First-principles data

* monoclinic HfO2, Ir on the Hf site, total magnetic moment 0 μB for q = +1 and 1 μB for q = 0: DD-r2SCAN (remark: the spin is unsure; a lower electronic state was found; such barriers missed their lab check, and real ones can be far lower) ΔEb for e⁻ capture (Marcus), initial charge state +1 1.70 eV
* wurtzite GaN, Mo interstitial, M_tot = 0 μ_B at q = +4, M_tot = 1 μ_B at q = +3, metastable state at q = +3: HISS (remark: a lower electronic state was found; an unsure charge correction; such barriers missed their lab check, and real ones can be far lower) ΔEb for e⁻ capture (Marcus), initial charge state +4 0.50 eV, hole capture barrier Eb (classical, CCD, initial charge state q = +3) 0.00 eV, Marcus barrier for hole capture in charge state +3 0.00 eV
* Si-I, Cu at a substitutional site, total magnetic moment 1 μB for q = 0 and 0 μB for q = -1: hybrid DFT (HSE06) (remark: the spin is unsure; a lower electronic state was found; the carrier changes its orbital on the way; such barriers missed their lab check, and real ones can be far lower) ΔEb for e⁻ capture (Marcus), initial charge state 0 0.33 eV, Marcus barrier for hole capture in charge state -1 0.10 eV
* alpha-quartz SiO2 (#154), pair made of Mg on the Si site and Sn on the Si site, total magnetic moment 1 μB for q = +1 and 0 μB for q = 0: hybrid DFT (HSE06) (remark: it has rearranged away from the named sites; the same atoms are lower as another defect; the carrier changes its orbital on the way; such barriers missed their lab check, and real ones can be far lower) Marcus barrier for hole capture in charge state 0 0.00 eV
* beta-Si3N4, Au interstitial, total magnetic moment 0 μB for q = +1 and 1 μB for q = 0: DD-r2SCAN (remark: such barriers missed their lab check, and real ones can be far lower) ΔEb for e⁻ capture (Marcus), initial charge state +1 1.13 eV, Marcus barrier for hole capture in charge state 0 2.13 eV
* beta-Ga2O3 (C2/m), Te on O's site, on the O site with 3 Ga neighbours at a mean 1.91 Å, net spin 0 μB at charge +2 and 1 μB at charge +1: DD-r2SCAN (remark: a lower electronic state was found; one charge is never the lowest (negative U); one vibration describes it poorly; other motions may carry the capture; the host also self-traps holes; such barriers missed their lab check, and real ones can be far lower) Marcus barrier for hole capture in charge state +1 0.11 eV
* 4H-SiC (#186), pair made of Ti on the Si site and a C vacancy, at the h site of C and the k site of Si, spin moment 0 μB in charge state 0 and 1 μB in charge state -1: HISS (remark: the spin is unsure; a lower electronic state was found; such barriers missed their lab check, and real ones can be far lower) ΔEb for e⁻ capture (Marcus), initial charge state 0 0.50 eV, Marcus barrier for hole capture in charge state -1 1.29 eV
* zinc-blende Si0.5Ge0.5 (#216), pair made of a Si vacancy and a Si vacancy, ordered compound, not a random alloy, M_tot(q = +1) = 1 μB, M_tot(q = 0) = 0 μB: hybrid DFT (HSE06) (remark: the same atoms are lower as another defect; it has rearranged away from the named sites; the spin is unsure; may be a broken-symmetry spin state; such barriers missed their lab check, and real ones can be far lower) ΔEb for e⁻ capture (Marcus), initial charge state +1 1.95 eV, hole capture barrier Eb (classical, CCD, initial charge state q = 0) 0.00 eV, Marcus barrier for hole capture in charge state 0 0.00 eV
* diamond-cubic Ge (Fd-3m), Ga on Ge's site next to a vacancy of Ge, net spin 0 μB at charge -1 and 1 μB at charge -2: hybrid DFT (HSE06) (remark: the spin is unsure; depends on the cell's size; such barriers missed their lab check, and real ones can be far lower) ΔEb for e⁻ capture (Marcus), initial charge state -1 0.85 eV